SOGGA11 gives HfSnZnN in Cmcm a density of states within about 0.4 eV of the Fermi level of 0.357 states/eV per atom.
HSE12s+SOC predicts that a substitutional molybdenum impurity at the niobium site (3-fold site) in niobium(III) nitride in P-62m (1 in every 18 substituted) has a density of states within about 0.4 eV of the Fermi level of 0.157 states/eV per atom.
r2SCAN meta-GGA gives TaW2ReSe8 in Pmm2 (remark: doubtful: the cells may be in different spin or electronic states, so their differences needn't come from the stated change) a density of states within about 0.4 eV of the Fermi level of 0.342 states/eV per atom.
r²SCAN+rVV10 gives a neutral chromium-on-titanium antisite defect in Ti<sub>3</sub>CrTe<sub>8</sub> in R-3m (24 atoms per supercell) a density of states within about 0.4 eV of the Fermi level of 0.355 states/eV per atom, a spin polarisation near the Fermi level of 20.19 %, a net spin moment of the cell of 8.056 μB and a largest spin moment on one atom of 3.079 μB.
r2SCAN meta-GGA predicts that a neutral vacancy on the cobalt sublattice (next to 2 Co and 6 Fe) in Fe<sub>3</sub>Co<sub>4</sub> in R3m (28 atoms per supercell) has a density of states within about 0.4 eV of the Fermi level of 0.648 states/eV per atom, a spin polarisation near the Fermi level of -60.55 %, a net spin moment of the cell of 61.19 μB and a largest spin moment on one atom of 2.923 μB.
rVV10 gives a substitutional vanadium impurity at the tantalum site (4-fold site) in ordered TaWS<sub>3.5</sub>Te<sub>0.5</sub> in P1 (1 in every 4 substituted) (remark: doubtful: it relaxed to a cell whose proportions differ from the given one's by over 8%) a density of states within about 0.4 eV of the Fermi level of 0.500 states/eV per atom, a net spin moment of the cell of 0.000 μB and a largest spin moment on one atom of 0.000 μB.
HSE12s predicts that a substitutional iridium impurity at the rhodium site in TaNbMoRh in F-43m (1 in every 8 substituted) has a density of states within about 0.4 eV of the Fermi level of 0.733 states/eV per atom.
DFT (PBEsol) predicts that a neutral Pd-on-Sn antisite in Pd5SnGe in P4/mmm (28-atom cell) has a density of states within about 0.4 eV of the Fermi level of 0.402 states/eV per atom.
BLYP predicts that a substitutional scandium impurity at the tantalum site in Zr<sub>2</sub>TaMoC<sub>4</sub> in P1 (1 in every 4 substituted) has a density of states within about 0.4 eV of the Fermi level of 0.369 states/eV per atom.
r2SCAN meta-GGA predicts that a neutral vacancy on the vanadium sublattice in V<sub>2</sub>Ru<sub>3</sub> in I4/mmm (25 atoms per supercell) has a density of states within about 0.4 eV of the Fermi level of 0.730 states/eV per atom.
OFR2 gives titanium(II) selenide in P-6m2 a density of states within about 0.4 eV of the Fermi level of 0.362 states/eV per atom.
AM05 gives LaYZn4Ga4 in Cmmm a density of states within about 0.4 eV of the Fermi level of 0.313 states/eV per atom.
HSE06 hybrid DFT predicts that In<sub>6</sub>Al<sub>7</sub> in R-3m has a density of states within about 0.4 eV of the Fermi level of 0.381 states/eV per atom.
HSE06 hybrid DFT gives Ta<sub>5</sub>WTiC<sub>7</sub> in R3m a density of states within about 0.4 eV of the Fermi level of 0.274 states/eV per atom.
r2SCAN meta-GGA predicts that La<sub>2</sub>Pd<sub>3</sub>ZnGe<sub>4</sub> in P-4m2 has a density of states within about 0.4 eV of the Fermi level of 0.390 states/eV per atom.
HSE06 hybrid DFT predicts that La<sub>3</sub>Ru<sub>2</sub>Zn<sub>9</sub> in C2/m has a density of states within about 0.4 eV of the Fermi level of 0.515 states/eV per atom.
r2SCAN meta-GGA gives a neutral vacancy on the iron sublattice in Fe<sub>2</sub>CoGa in P4/mmm (32 atoms per supercell) a density of states within about 0.4 eV of the Fermi level of 0.526 states/eV per atom, a spin polarisation near the Fermi level of -32.71 %, a net spin moment of the cell of 51.75 μB and a largest spin moment on one atom of 2.841 μB.
vdW-DF-C09 gives Zr6AuSn in Pm-3 a density of states within about 0.4 eV of the Fermi level of 0.876 states/eV per atom.
r²SCAN+rVV10 predicts that a neutral La vacancy in LaNiSiN in P4/nmm (32-atom cell) has a density of states within about 0.4 eV of the Fermi level of 0.420 states/eV per atom.
r2SCAN meta-GGA predicts that SrRh<sub>6</sub>Ge<sub>3</sub>Si in P-6m2 has a density of states within about 0.4 eV of the Fermi level of 0.383 states/eV per atom.
rMS-RPBEl predicts that a neutral vacancy on the tungsten sublattice (site 1 of 2) in WIr<sub>2</sub>Rh in Amm2 (32 atoms per supercell) has a density of states within about 0.4 eV of the Fermi level of 0.586 states/eV per atom.
DFT (PBEsol) predicts that Cu substituting for Ni (next to 5 Co, 4 Ni and 3 Pd) in Co4Pd3Ni3 in Cm (1 in 9) has a density of states within about 0.4 eV of the Fermi level of 1.133 states/eV per atom, a spin polarisation near the Fermi level of -69.42 %, a net spin moment of the cell of 29.86 μB and a largest spin moment on one atom of 1.898 μB.
mBEEF predicts that a substitutional tantalum impurity at the niobium site (6-fold site) in TiNb<sub>2</sub>AlC<sub>3</sub> in R3m (1 in every 8 substituted) has a density of states within about 0.4 eV of the Fermi level of 0.428 states/eV per atom.
HSE06 hybrid DFT predicts that a substitutional copper impurity at the zinc site (8-fold site) in BaMg<sub>6</sub>Zn<sub>4</sub> in P-6m2 (1 in every 12 substituted) has a density of states within about 0.4 eV of the Fermi level of 0.364 states/eV per atom.
HSE12s gives a substitutional phosphorus impurity at the oxygen site (site 2 of 4) in CaYO<sub>4</sub> in Cm (doped with 25% phosphorus) a density of states within about 0.4 eV of the Fermi level of 0.115 states/eV per atom.
DFT (PBEsol) predicts that a neutral vacancy on the hafnium sublattice (site 1 of 3) in Hf<sub>5</sub>ZrRu<sub>6</sub> in Cmmm (36 atoms per supercell) has a density of states within about 0.4 eV of the Fermi level of 0.308 states/eV per atom.
AM05 predicts that a neutral Pt interstitial in PtAu2 in I4/mmm (27-atom cell) (remark: doubtful) has a density of states within about 0.4 eV of the Fermi level of 0.556 states/eV per atom.
DFT-LDA predicts that a substitutional gold impurity at the palladium site (12-fold site) in ZrPd<sub>7</sub>As<sub>2</sub> in Fmmm (1 in every 21 substituted) has a density of states within about 0.4 eV of the Fermi level of 0.468 states/eV per atom.
r²SCAN+SOC predicts that a neutral platinum-on-tantalum antisite defect in TaPtS<sub>2</sub>Se<sub>2</sub> in P3m1 (24 atoms per supercell) has a density of states within about 0.4 eV of the Fermi level of 0.285 states/eV per atom.
r²SCAN+SOC gives AuAg<sub>4</sub>In<sub>7</sub> in Amm2 a density of states within about 0.4 eV of the Fermi level of 0.356 states/eV per atom.
DFT (PBEsol) predicts that a substitutional bromine impurity at the sulfur site in NiRh<sub>2</sub>S<sub>4</sub> in I4<sub>1</sub>/amd (1 in every 16 substituted) has a density of states within about 0.4 eV of the Fermi level of 0.556 states/eV per atom.
HSE03 gives a substitutional tungsten impurity at the niobium site in A15 Nb<sub>3</sub>Rh (1 in every 24 substituted) a density of states within about 0.4 eV of the Fermi level of 0.673 states/eV per atom.